{"formula": "bare Mo(110) versus amorphous SiO2 with 4.1 OH per nm²", "case": "initial uptake of bis(tert-butylimido)bis(dimethylamido)molybdenum after the inhibitor bis(dimethylamino)dimethylsilane (100 Pa; a layer with a one-molecule gap in each cell wherever it stays), precursor at 10 Pa", "xc": "transition-state theory on rev-vdW-DF2//r2SCAN+rVV10 (no better than guessing on published processes)", "remark": "this method missed its lab check on sticking probabilities; first steps on ideal surfaces, not a film's selectivity; one patch of a glass that a learned potential made; the limits are for a further step that takes 1 s or no time; the slab has a lower form; this approach missed its lab check on selectivity; uptake on Mo(110) is rough; uptake on SiO2 is rough", "lower bound on the base-10 logarithm of the uptake rate on Mo(110) relative to SiO2 at 150 °C": 5.1, "lower bound on the base-10 logarithm of the uptake rate on Mo(110) relative to SiO2 at 250 °C": 1.9, "upper limit of the log10 uptake-rate ratio Mo(110)/SiO2 at 150 °C": 9.0, "upper limit of the log10 uptake-rate ratio Mo(110)/SiO2 at 250 °C": 8.6}